Simulation summary

[GGA-PBEsol] Cd2Si2Sr (space group I4/mmm), lattice parameters set to SrCd2Ge2 values: ⟨d_NN⟩ = 2.779 Å, avg. NN distance at the Si site (5 neighbors) = 2.733 Å
[r2SCAN meta-GGA] beta-cobalt aluminide: enthalpy of formation = -0.55 eV/atom [experiment: formation enthalpy = -26.4 kcal/mol (298 K)]
[HSE06 hybrid DFT] ordered Sc0.25Ga0.25Al0.5N (space group P-42m), ε_biax = +3.6% in the (001) plane, all other strains zero: computed E_g = 3.86 eV
[GGA-PBEsol] B2 CdSc (space group Pm-3m) (remark: doubtful): room-temperature resistivity = 21.9 uOhm cm